Computed values

optB86b-vdW on r2SCAN geometries gives Si replacing N (Si(N)) in Ti2N in P4_2/mnm (Δμi ≤ 0 and vacancy E_f ≥ 0 as the only bounds on the rich limits, no limits from other compounds) (remark: not checked against measurements) a solution energy (Ti-rich, Si from bulk Si) of 1.23 eV and a solution energy (N-rich, Si from bulk Si) of 5.58 eV.
r2SCAN+rVV10 on rescaled r2SCAN geometries gives one F atom captured by the N monovacancy in Ta2N in P-31m (lowest-energy N site, F coordinated by 4 Ta and 2 N, vacancy formation energy included, F from HF releasing H2, N referenced to the pure element) (remark: not checked against measurements) a solution energy (without zero-point energy) of 4.92 eV and a solution energy (with zero-point energy from r2SCAN) of 4.89 eV.